Simulation summary

crystal & space group & system & method & remark & e²qQ/h (⁹¹Zr) [MHz] \\
\hline
monoclinic zirconium oxide & P2$_{1}$/c, no. 14 & Ge$_\text{Zr}$–F$_\text{i}$, charge 0, spin 1/2, about C1 symmetry, nucleus: Zr with 7 O at 2.08 to 2.36 Å and 1 F at 2.15 Å, 2.21 Å from the atom with the most spin & DD-PBE0 on HSE06 geometries & a lower, rearranged state exists; the sign means little, as η is near 1 & -27.6 \\